First-principles data

Formula & Symmetry & Case & Functional & Remark & Result \\
\hline
BaLaTe$_{2}$ & #166 & - & DFT-LDA & - & formation energy -1.68 eV/atom \\
AlGaN2 & R3m & -1.6% biaxial strain in the (0001) plane & DFT-LDA & - & volume 10.4 Å³/atom \\
NaAg$_{4}$Cl$_{5}$ & #139 & uniaxially strained by +1.5% along [001], zero transverse strain & HSE06 hybrid DFT & without LO-TO splitting & highest zone-center phonon 181 cm-1 \\
Cu$_{2}$MnSiSe$_{2}$Te$_{2}$ & #42 & - & HISS & - & volume 24.7 Å³/atom \\